First-principles data

PBEsol on HSE06 geometries run on monoclinic hafnium oxide [P21/c], substitutional C impurity at the O site adjacent to a substitutional Ca impurity at the Hf site, charge -1, spin 1/2, on the O site with 3 Hf at a mean 2.08 Å, about C1 symmetry, nucleus: O with 3 Hf at 2.05 to 2.09 Å, 2.76 Å from the atom with the most spin (remark: the sign means little, as η is near 1) finished: quadrupole coupling eQVzz/h of ¹⁷O = -0.67 MHz
r2SCAN run on wurtzite GaN [P63mc], B on Ga's site next to Mn on Ga's site, charge +1, C1 symmetry, local vibrational mode: the 2nd highest of 10 (remark: may lie within the host's longitudinal optical band) finished: share of the mode's kinetic energy (on the defect's B) = 0.36, share of the mode's kinetic energy (on an N 1.65 Å from the defect's B, the higher in share of 2 such) = 0.15, share of the mode's kinetic energy (on an N 1.65 Å from the defect's B, the lower in share of 2 such) = 0.12, share of the mode's kinetic energy (on an N 1.67 Å from the defect's B) = 0.06, angle of the motion from the c axis (for the defect's B) = 11 degrees
LAK on r2SCAN geometries run on amorphous In-Zn oxide (In:Zn = 1:3), O atom (bonded to 1 In and 3 Zn at 1.96 to 2.16 Å), defect-free, quenched sample 6 (remark: such values missed their lab check; a learned potential made the glass) finished: quadrupole coupling C_Q of ¹⁷O = 2.70 MHz
transition-state theory on PBEsol with r2SCAN+rVV10's prefactor run on single antimony atom on the (111) face of iridium (remark: the same calculation in r2SCAN+rVV10 missed its lab check on barriers) finished: rate per path of hopping in the easiest direction (25 °C) = 1.8e+07 s⁻¹, rate per path of hopping in the easiest direction (100 °C) = 1.9e+08 s⁻¹, rate per path of hopping in the easiest direction (250 °C) = 2.8e+09 s⁻¹, rate per path of hopping in the easiest direction (400 °C) = 1.2e+10 s⁻¹
HSE06-D3(BJ)//r2SCAN+rVV10 run on unpassivated GaP(110) surface, etch step (*P)2(*PF)GaF → the surface without it + GaF(g) (GaF leaving; once the site has reacted with 1 F2), surface unit cell of 1.25 nm² (remark: not checked against measurements; it's only for a move to another site) finished: reaction energy (to the adsorbed products, before desorption) = 2.01 eV
r2SCAN+rVV10 on rescaled r2SCAN geometries run on copper [Fm-3m], Br interstitial defect, another low-energy configuration, Br with 7 neighboring Cu, 1.57 Å from the closest Cu site of the perfect crystal (remark: not checked against measurements; the small cell strains the interstitial, raising its energy) finished: relative energy (above r2SCAN's most stable site, which has Br next to 6 Cu, host Cu displaced off the lattice sites; without zero-point energy) = 0.06 eV
PBE0-D3(BJ)/SMD//B3LYP-D4 run on cleavage of the Sn–O bond by aqueous HF2⁻ in the Sn(OH)F2-OSn(OH)3 cluster model of SnO2, 3 additional explicit water molecules, 1 M etchant, pathway in which the metal first binds the incoming group (remark: this method missed its lab check; the change with temperature is unreliable; the metal has fewer neighbors than in many solids, so may react far more easily than its film; the metal may hold too few waters; ωB97M-V's barriers on metals are below measured ones; forms with a further bridge, which can be much lower, were left out) finished: log10 of the Eyring rate per bond in s⁻¹ (80 °C, 1 mol/L of etchant) = 0.1
r2SCAN ΔSCF on r2SCAN+rVV10 geometries run on bare Mo(110) slab, B atom (in B2H5; bonded to 4 H and B) of the adsorbed product of the step B2H6 → H* + B2H5* (B2H6 dissociates at its B-H bond), adsorbed at an areal density of 0.89/nm² (remark: its lab check passed, but had no case like this; the product may have lower forms) finished: core-level B 1s binding energy (from the Fermi level, calibrated to one measured line) = 188.56 eV
r2SCAN on HSE06 geometries run on carbon [Fd-3m], substitutional Al impurity adjacent to a substitutional O impurity, charge 0, spin 1/2, about Cs symmetry, nucleus: C with 3 C at 1.48 to 1.50 Å, with the most spin finished: net spin on the atom (in its Voronoi cell) = 0.668 electrons
r2SCAN+rVV10//rev-vdW-DF2 run on reaction Al(C2H5)2(acac)* → Al(C2H5)(acac)* + C2H5* on Al/Cu-terminated θ-CuAl2(101), acac: acetylacetonate (remark: the same calculation in rev-vdW-DF2 missed its lab check; the saddle has no imaginary mode on a rigid slab; the surface itself rearranges; the barrier may be too low, as DFT didn't follow the whole path; the barrier may be far too high, as the path may not begin at the reactant's lowest pose) finished: activation barrier from the adsorbed reactant = 1.05 eV, energy of the transition state relative to the gas-phase reactant = -0.33 eV
binary-encounter-Bethe (BEB) theory on G0W0 levels//ωB97X-D3(BJ) run on gaseous NBr2, name: nitrogen dibromide (remark: not checked against measurements) finished: electron energy at the peak of the ionization cross section = 66 eV
ωB97X-D3(BJ) run on prereaction complex for the ligand exchange WH2(O)F2(g) + AlH3(g) → WH3(O)F(g) + AlH2F(g), spin-zero state finished: W-F distance (bond that the reaction breaks) = 1.86 Å, W-F Mayer bond order (bond that the reaction breaks) = 1.02, Al-H distance (bond that the reaction breaks) = 1.80 Å, Al-H Mayer bond order (bond that the reaction breaks) = 0.35, W-H distance (bond that the reaction forms) = 1.82 Å, W-H Mayer bond order (bond that the reaction forms) = 0.57
r2SCAN+rVV10 run on ZnO, layered hexagonal, buckling suppressed by constraint, cation-site dopants Li (25%) and In (25%), zero stress, one Zn24Li12In12O48 special quasirandom structure (SQS) finished: mean Bader charge of Zn = 1.29 e, mean Bader charge of Li = 0.90 e, mean Bader charge of In = 1.86 e, mean Bader charge of O = -1.34 e
r2SCAN run on amorphous InGaZnO_x (In/Ga/Zn molar ratio 2/1/3), In atom (with a share of the trapped electrons; neighbours O at 2.16, 2.17, 2.25, 2.26 and 2.61 Å; nearest metal Zn at 2.62 Å; 2.06 Å from the defect) at an O vacancy (charge 0; the missing O was bonded to 2 In and 1 Zn; nearest metals Zn at 1.3 Å, In at 2.1 Å, In at 2.2 Å, Ga at 2.9 Å and Ga at 3.0 Å) (remark: not checked against measurements; a learned potential made the glass; with the core hole its sign may differ) finished: initial-state In 1s binding-energy shift (relative to its element's mean in the defect-free film) = -0.01 eV, initial-state In 1s binding-energy shift (relative to the same atom without the defect) = 0.21 eV
r2SCAN with semicore states run on amorphous InGaZnO_x (In/Ga/Zn molar ratio 1/1/2), Zn atom (bonded to 4 O at 1.90 to 2.13 Å), melt-quench model no. 8, without defects (remark: such values missed their lab check; a learned potential made the glass) finished: quadrupole coupling C_Q of ⁶⁷Zn = 30.4 MHz
r2SCAN+rVV10 run on H-terminated Si(111) except at the reaction site, reaction Si3H8(g) → Si2H5* + SiH3* (dissociative adsorption) at two neighbouring top atoms (bare Si and bare Si), surface cell area 1.15 nm² finished: length of the new Si-Si bond in the product (shorter of two) = 2.34 Å, length of the new Si-Si bond in the product (longer of two) = 2.36 Å